First-principles data

crystal	space group	theory	remark	result
SbAsSe3	P21/m	r2SCAN+rVV10	-	elastic tensor component C11 45.5 GPa; elastic tensor component C12 12.4 GPa; elastic tensor component C13 13.1 GPa; elastic tensor component C22 45.2 GPa; elastic tensor component C23 7.4 GPa; elastic tensor component C33 67.0 GPa
BaCaMgAl	F-43m	r2SCAN	-	elastic tensor component C11 36.0 GPa; elastic tensor component C12 20.7 GPa; elastic tensor component C44 26.5 GPa
YPt2Al5	Immm	r2SCAN	-	elastic tensor component C44 51.3 GPa; elastic tensor component C55 66.0 GPa; elastic tensor component C66 61.4 GPa
Sc2GeTe4	C2/m	r2SCAN+rVV10	-	elastic tensor component C11 72.0 GPa; elastic tensor component C12 28.0 GPa; elastic tensor component C13 25.3 GPa; elastic tensor component C22 81.1 GPa; elastic tensor component C23 25.0 GPa; elastic tensor component C33 77.4 GPa
CaAgF6	P-1	r2SCAN	-	elastic tensor component C44 57.3 GPa; elastic tensor component C55 25.2 GPa; elastic tensor component C66 9.9 GPa; elastic tensor component C14 -12.0 GPa; elastic tensor component C15 2.3 GPa; elastic tensor component C16 -3.1 GPa
BaPt3Si	P4mm	r2SCAN	-	elastic tensor component C11 176 GPa; elastic tensor component C12 89.4 GPa; elastic tensor component C13 104 GPa; elastic tensor component C33 196 GPa; elastic tensor component C44 59.3 GPa; elastic tensor component C66 42.2 GPa
monoclinic Li3BN2	-	r2SCAN	-	elastic tensor component C11 148 GPa; elastic tensor component C12 58.8 GPa; elastic tensor component C13 31.6 GPa; elastic tensor component C22 82.6 GPa; elastic tensor component C23 38.1 GPa; elastic tensor component C33 118 GPa
Ca2SnGe	P21/m	r2SCAN	-	elastic tensor component C11 83.6 GPa; elastic tensor component C12 25.5 GPa; elastic tensor component C13 26.5 GPa; elastic tensor component C22 95.9 GPa; elastic tensor component C23 24.8 GPa; elastic tensor component C33 81.8 GPa
CaB12H12	C2/c	r2SCAN	elastically unstable	elastic tensor component C11 47.9 GPa; elastic tensor component C12 21.9 GPa; elastic tensor component C13 12.6 GPa; elastic tensor component C22 58.3 GPa; elastic tensor component C23 6.9 GPa; elastic tensor component C33 30.2 GPa
BaS2F10	C2/c	r2SCAN+rVV10	-	elastic tensor component C46 4.8 GPa
CoSnF6	R-3	r2SCAN+U	-	elastic tensor component C15 -3.2 GPa
Ba3GeAs4	Pnma	r2SCAN+rVV10	-	elastic tensor component C44 20.9 GPa; elastic tensor component C55 17.2 GPa; elastic tensor component C66 29.4 GPa
Sc2RuRh	Fm-3m	r2SCAN	-	elastic tensor component C11 273 GPa; elastic tensor component C12 92.4 GPa; elastic tensor component C44 55.5 GPa
RbHTeOF4	C2/c	r2SCAN	-	elastic tensor component C11 39.2 GPa; elastic tensor component C12 10.3 GPa; elastic tensor component C13 5.6 GPa; elastic tensor component C22 40.5 GPa; elastic tensor component C23 11.0 GPa; elastic tensor component C33 36.1 GPa
MgRh2ZnGa2	P-3m1	r2SCAN	-	elastic tensor component C11 244 GPa; elastic tensor component C12 117 GPa; elastic tensor component C13 79.9 GPa; elastic tensor component C33 204 GPa; elastic tensor component C44 36.2 GPa; elastic tensor component C14 35.0 GPa
SrHfSi2O7	C2	r2SCAN	-	elastic tensor component C11 297 GPa; elastic tensor component C12 87.5 GPa; elastic tensor component C13 106 GPa; elastic tensor component C22 196 GPa; elastic tensor component C23 123 GPa; elastic tensor component C33 222 GPa
Cu2Mn3O8	C2/m	r2SCAN+U	-	elastic tensor component C11 210 GPa; elastic tensor component C12 82.9 GPa; elastic tensor component C13 111 GPa; elastic tensor component C22 373 GPa; elastic tensor component C23 105 GPa; elastic tensor component C33 295 GPa
C10H12CoNO7P	P-1	r2SCAN+rVV10	-	elastic tensor component C45 -7.7 GPa; elastic tensor component C46 -0.1 GPa; elastic tensor component C56 2.0 GPa
ScZnInGa	Pmmm	r2SCAN	-	elastic tensor component C11 152 GPa; elastic tensor component C12 47.6 GPa; elastic tensor component C13 45.2 GPa; elastic tensor component C22 155 GPa; elastic tensor component C23 46.3 GPa; elastic tensor component C33 145 GPa
Sr2GeO4	Pna21	r2SCAN	-	elastic tensor component C11 164 GPa; elastic tensor component C12 43.2 GPa; elastic tensor component C13 47.9 GPa; elastic tensor component C22 140 GPa; elastic tensor component C23 61.1 GPa; elastic tensor component C33 153 GPa
Sr2ScMoO6	C2/m	r2SCAN+U	-	elastic tensor component C44 31.8 GPa; elastic tensor component C55 101 GPa; elastic tensor component C66 34.8 GPa; elastic tensor component C15 17.4 GPa; elastic tensor component C25 -19.1 GPa; elastic tensor component C35 -16.5 GPa
Ca4Al3CrSiBO14	P1	r2SCAN+U	-	elastic tensor component C11 177 GPa; elastic tensor component C12 64.2 GPa; elastic tensor component C13 61.0 GPa; elastic tensor component C22 199 GPa; elastic tensor component C23 84.7 GPa; elastic tensor component C33 200 GPa
InVO4-V	-	r2SCAN	elastically unstable	elastic tensor component C44 49.7 GPa; elastic tensor component C55 89.9 GPa; elastic tensor component C66 1.0 GPa; elastic tensor component C15 -1.3 GPa; elastic tensor component C25 -36.0 GPa; elastic tensor component C35 5.2 GPa
C12H30O24Sm2	P-1	r2SCAN+rVV10	-	elastic tensor component C24 -2.6 GPa; elastic tensor component C25 -2.9 GPa; elastic tensor component C26 4.9 GPa; elastic tensor component C34 -1.2 GPa; elastic tensor component C35 3.1 GPa; elastic tensor component C36 5.0 GPa
LaGaAl	P-6m2	r2SCAN	-	elastic tensor component C11 159 GPa; elastic tensor component C12 38.5 GPa; elastic tensor component C13 33.9 GPa; elastic tensor component C33 103 GPa; elastic tensor component C44 55.1 GPa
C7H3OClF2	P-1	r2SCAN+rVV10	-	elastic tensor component C44 3.6 GPa; elastic tensor component C55 9.7 GPa; elastic tensor component C66 3.1 GPa; elastic tensor component C14 -0.7 GPa; elastic tensor component C15 -1.8 GPa; elastic tensor component C16 -0.7 GPa
Ba6Sr2Au	Fm-3m	r2SCAN	-	elastic tensor component C11 13.0 GPa; elastic tensor component C12 8.4 GPa; elastic tensor component C44 7.8 GPa
SrLa2In2	P4/mbm	r2SCAN	-	elastic tensor component C11 67.3 GPa; elastic tensor component C12 22.2 GPa; elastic tensor component C13 35.7 GPa; elastic tensor component C33 42.9 GPa; elastic tensor component C44 26.0 GPa; elastic tensor component C66 30.6 GPa
C28H8F10S4	P-1	r2SCAN+rVV10	-	elastic tensor component C11 22.6 GPa; elastic tensor component C12 11.5 GPa; elastic tensor component C13 15.2 GPa; elastic tensor component C22 17.6 GPa; elastic tensor component C23 11.5 GPa; elastic tensor component C33 51.0 GPa
BaSb2	P21/m	r2SCAN+rVV10	-	elastic tensor component C46 4.7 GPa
C32H26N2O2S4	P-1	r2SCAN+rVV10	-	elastic tensor component C11 23.4 GPa; elastic tensor component C12 9.1 GPa; elastic tensor component C13 7.8 GPa; elastic tensor component C22 15.5 GPa; elastic tensor component C23 8.6 GPa; elastic tensor component C33 18.4 GPa
FeAsO4	P-1	r2SCAN+U	-	elastic tensor component C24 27.9 GPa; elastic tensor component C25 1.2 GPa; elastic tensor component C26 -21.1 GPa; elastic tensor component C34 28.3 GPa; elastic tensor component C35 7.6 GPa; elastic tensor component C36 -9.8 GPa